Calculated properties

| Compound | Symmetry | Functional | Wavenumber of the lowest-lying optical phonon at the Brillouin zone centre (negative if imaginary) [cm⁻¹] |
|---|---|---|---|
| tetragonal MnCo5Ga2 | I4/mmm, #139 | PBEsol | 160.1 |
| Bi3InSe6 | Cmc21 | PBEsol | 23.31 |
| cubic TaNbWRu | F-43m, #216 | PET-MAD-S 1.6 (machine-learned potential) | 153.2 |
| hexagonal Ti4InBiN2 | P-6m2, #187 | PET-OMAD-S (machine-learned potential) | 59.54 |
| Ga3Al2N3P2 | R3m | PBEsol | 59.96 |
| orthorhombic MgHg4SeTe4 | Imm2, #44 | PBEsol | 17.15 |
| orthorhombic CaPtGe | Imm2, #44 | PET-OMAD-S (machine-learned potential) | 73.57 |
| tetragonal MgZr2Sn | I4/mmm, #139 | PBEsol | 111.4 |
| orthorhombic Ti3Se | Cmcm, #63 | MACE-MPA-0 (machine-learned potential) | 92.63 |
| Ba2In3Bi2 | C2/m | PBEsol | 35.62 |
| MgHg2SSe2 | Cmc21 | PET-OMAD-S (machine-learned potential) | 20.87 |
| rhombohedral Mo2Ru4CuAl | R-3m, #166 | SevenNet-l3i5 (machine-learned potential) | 92.34 |
| PbCdZn2Se4 | I-4 | PBEsol | 35.94 |
| Ni2CuAl | Pmmm | PET-OMat-S (machine-learned potential) | 172.3 |
| trigonal Rb2KRhCl6 | P-3m1, #164 | PET-OMat-S+D3(BJ) (machine-learned potential) | 36.28 |
| hexagonal Ca2VIr3 | P63/mmc, #194 | PBEsol | 72.17 |
| trigonal Ti2V4W3 | P-3m1, #164 | PBEsol | 89.50 |
| monoclinic CoCu5Al4 | C2/m, #12 | PBEsol | 95.93 |
| monoclinic NaAsS2 | C2/c, #15 | PBEsol | 63.64 |
| orthorhombic LaFe2PN | Cmcm, #63 | PBEsol | 131.9 |
| tetragonal Zr4Mn | I4/m, #87 | PBEsol | 61.53 |
| tetragonal ScHf4Zn5 | P4/mmm, #123 | PET-OMat-S (machine-learned potential) | 49.66 |
| monoclinic Ni8Cu3 | C2/m, #12 | PBEsol | 104.1 |
| rhombohedral VSb3Se8 | R-3m, #166 | rVV10 | 34.52 |